First-principles data

According to PBEsol on r2SCAN geometries, 1/2[110](001) slip in cubic ZrC in Fm-3m, #225 (remark: not checked against measurements) has an unstable SFE with out-of-plane relaxation only of 2940 mJ/m².
At the HSE06 on r2SCAN geometries level, 1/3[1-100](0001) slip in hexagonal GaP in P6₃mc, #186 (glide-set slip) (remark: not checked against measurements) shows an unstable SFE with out-of-plane relaxation only of 1435 mJ/m² and a generalized stacking fault energy (GSFE) at the end of the slip path, relaxed only normal to the fault plane of -28.3 mJ/m².
According to HSE06 on r2SCAN geometries, slip by 1/2[1-10] on (111) in InAs in F-43m (in the glide set) (remark: not checked against measurements; the cell has little or no gap) has an unstable SFE with out-of-plane relaxation only of 2923 mJ/m².
According to HSE06 on r2SCAN geometries, slip by 1/6[11-2] on (111) in C in Fd-3m (in the glide set) (remark: not checked against measurements) has an unstable SFE with out-of-plane relaxation only of 6284 mJ/m² and a generalized stacking fault energy (GSFE) at the end of the slip path, relaxed only normal to the fault plane of 315 mJ/m².